Computed values

CuIrF$_6$(10$\bar{1}$) surface (P$\bar{1}$, No. 2), terminated by half a layer of F over 2 F, CuIr, 2 F, 2 F, 2 F, CuIr, 2 F, 2 F, 2 F, CuIr, 2 F and 2 F, from the bulk band edges; HSE06; ionization potential (IP): 8.58 eV
CsLiHgS$_2$ (Cmme, No. 67), H in an interstitial position; r²SCAN+rVV10 with HSE06 band edges (remark: further charges may be stable); ZPL position for hole capture by a center of charge -1: 2.24 eV; structural relaxation energy after a defect of charge -1 captures a hole: 1.23 eV; free-to-bound emission peak (radiative hole capture, initial q = -1): 1.01 eV; FWHM at 300 K of the luminescence from hole capture by a centre of charge -1: 0.62 eV